Computed values

Crystal & Space group & System & Functional & Remark & Result \\
\hline
L10 MnNi & P4/mmm & - & DFT-r2SCAN & doubtful: it relaxed to a cell whose proportions differ from the given one's by over 8% & near-Fermi-level density of states (DOS, window half-width ≈ 0.4 eV) 0.560 states/eV per atom; highest spin moment of any atom 3.730 μB \\
Ga3PAs2 & Imm2 & shear strain of +3.38% between the [010] and [100] directions & GLLB-SC & - & calculated direct band gap 1.509 eV \\
GeHf2N4 & Pm & - & TPSS & - & calculated energy gap 1.37 eV \\
W2TeSe3 & - & sheet & Stillinger-Weber (force field) & without LO-TO splitting & highest-frequency Γ mode without LO–TO splitting 353 cm⁻¹ \\